Simulation summary

With r2SCAN+rVV10, we obtain for N at the S position (N_S) in ordered Cs2S0.5Se0.5 [R-3m] (1 in 4) a net magnetic moment of the simulation cell (spin only) of 1 μ_B and a maximum atom-resolved spin moment of 0.971 μ_B.

Calculations on Mg at the Pb position (Mg_Pb) in scrutinyite (PbO2) (25% Mg) with SCAN+rVV10 yield a calculated width of the largest electronic gap close to E_F of 0.633 eV and a calculated HOMO-LUMO energy gap ΔE_HL of 0.000 eV. As measured, undoped PbO2 (β, P42/mnm) has an optical gap of 1.7 eV.

With HISS, we obtain for Sr6Au9Ag3Al10Cd2 [P2] (far pair) a DOS near E_F (about ±0.4 eV) of 0.379 states/eV per atom.

With r2SCAN meta-GGA, we obtain for ZrTa2WC4 [C2/m] a ΔH_f of -0.6 eV atom⁻¹.

Calculations on TiSiO4 [I41md] with TASK (remark: doubtful) yield an effective mass of electrons of 3.25 mₑ.

With TASK, we obtain for V11Fe [C2/m] a DOS near E_F (about ±0.4 eV) of 1.248 states/eV per atom.

Calculations on L12 MnPd3 [Pm-3m] with DFT-LDA (remark: doubtful: it includes the strain energy of another functional's geometry) yield a ΔH_f of -0.1 eV atom⁻¹.

Calculations on MgMo4Ir5(110) surface [P4/mmm] (5.9 Å film) with r2SCAN meta-GGA yield a DOS near E_F (about ±0.2 eV) of 0.845 states/eV per atom.

Calculations on Al at the Ge position (Al_Ge) in Ta2V2GeSi [P4mm] (1 in 4) with DFT (PBEsol) yield a DOS near E_F (about ±0.4 eV) of 0.524 states/eV per atom.

Calculations on a neutral Co-on-Ni antisite in MoCoNi2 [I4/mmm] (36-atom cell, from the pure elements) with r2SCAN+rVV10 (remark: doubtful: it includes the strain energy of another functional's geometry) yield an E_form of 0.5 eV.

With HSE06 hybrid DFT, we obtain for a neutral vacancy on the N sublattice (V_N) (site 3 of 4) in Hf3Zr3Nb2N8 [C2/m] (48-atom cell) a DOS near E_F (about ±0.4 eV) of 0.281 states/eV per atom.

Calculations on Na at the Ag position (Na_Ag) in Ba2AgO3 [Immm] (1 in 5) with r2SCAN meta-GGA yield an energy of substitution of -1.4 eV.

With OFR2, we obtain for Ag2Cu3 [Fmmm] a DOS near E_F (about ±0.4 eV) of 0.280 states/eV per atom.

With HSE06 hybrid DFT, we obtain for MgAg2Cu(100) surface [I-4m2] (9.8 Å film) a work function of 3.8 eV.

With HSE06 hybrid DFT, we obtain for a (11-20)-cut slab of PdAgSn2 (about 10 Å thick, with Sb for the outermost Sn) a work function of 4.7 eV.

With HSE12s, we obtain for Ba2Ag [P31m] a DOS near E_F (about ±0.4 eV) of 1.042 states/eV per atom.

Calculations on ordered Sn0.5Ge1.5C [P3m1] with PET-MAD-S 1.6 (machine-learned potential) yield an atomic volume of 17 Å³ per atom.

Calculations on ScTiCo2(110) surface [P4/mmm] (4.2 Å film) with r2SCAN meta-GGA (remark: doubtful) yield a DOS near E_F (about ±0.2 eV) of 0.757 states/eV per atom, a spin polarisation near the Fermi level of -21.81 % and a maximum atom-resolved spin moment of 1.294 μ_B.

With SevenNet-0 (machine-learned potential), we obtain for a neutral vacancy on the Sb sublattice (V_Sb) (next to 2 Sc and 4 Y) in Y5Sc3Sb8 [R-3m] (32-atom cell, from the pure elements) an E_form of 2.6 eV.

Calculations on La at the vanadium position (La_V) (site 3 of 3) in V5S8 [C2/m] (1 in 10) with MACE-MPA-0 (machine-learned potential) yield an energy of substitution of -0.7 eV.

Calculations on K2TlCl3 [Immm] with rVV10+SOC yield an atomic volume of 31 Å³ per atom.

Calculations on Al2B4N5P [R3] with GW (G0W0 from r2SCAN) yield a calculated minimum direct band gap of 2.912 eV.

With DFT (PBEsol), we obtain for Sb substituting for Se in a sheet of Mg2SeI2 (1 in 7) an ionization energy of 5.6 eV.

Calculations on the neutral O self-interstitial (O_i) in V2OF4 [P-1] (28-atom cell) with HSE06 hybrid DFT yield a largest displacement of a host atom of 1.912 Å.

With HISS, we obtain for Y5Ru4Ni [P4/mmm] a DOS near E_F (about ±0.2 eV) of 0.376 states/eV per atom.

Calculations on Y2PtGa8 [P4/mmm] with DFT-LDA yield a DOS near E_F (about ±0.4 eV) of 0.342 states/eV per atom.

Calculations on A15 Nb3Au with r2SCAN meta-GGA yield a calculated E_gap of 0.0 eV. When it is measured, the band gap is 0 eV (A15, a metal, no gap).

With LDA+SOC, we obtain for Mn substituting for Cu in CuAl2O4 [I41/amd] (1 in 4) a DOS near E_F (about ±0.4 eV) of 0.565 states/eV per atom, a net magnetic moment of the simulation cell (spin only) of 5.802 μ_B, a maximum atom-resolved spin moment of 3.714 μ_B and a magnitude of the largest atomic orbital magnetic moment of 0.112 μ_B.

With r2SCAN+SOC, we obtain for CaYPt4Sn2(11-20) surface [P-6m2] (4.5 Å film) a work function of 3.8 eV.

With DFT (PBEsol), we obtain for WCrMn4 [F-43m] a DOS near E_F (about ±0.4 eV) of 1.350 states/eV per atom.

With HSEsol, we obtain for the (10-10) surface of Sc2S [P63/mmc] (5.9 Å film) a calculated E_gap of 0.0 eV.

With DFT (PBEsol), we obtain for Na at the Ag position (Na_Ag) in SrAg2GeS4 [I222] (1 in 8) an energy of substitution of -1.6 eV.